1. In1 Mo3 (space group Pm-3n): hybrid DFT (HSE06) (remark: without LO-TO splitting) highest zone-center phonon frequency 247 cm⁻¹
2. scheelite-type CaMoO4 (space group I41/a), +2% biaxial strain in the (110) plane: DFT-PBEsol energy relative to the unstrained cell 4.096 meV/atom, mean in-plane stress, positive in tension 2.525 GPa
3. Al3 Nb1 (space group P4/mmm): hybrid DFT (HSE06) volume 17 Å³ per atom
4. As1 Ga1 (space group P63/mmc): DFT (r2SCAN) density of states within about 0.2 eV of the Fermi level 0.400 states/eV per atom, shear modulus (Hill average) 26.41 GPa, Young's modulus (Hill average) 71.34 GPa, elastic constant C11 103.2 GPa, elastic constant C12 58.81 GPa, elastic constant C13 69.11 GPa [measured: As1 Ga1 (F-43m): shear modulus 48.7 GPa, Young's modulus 119 GPa (single crystal)]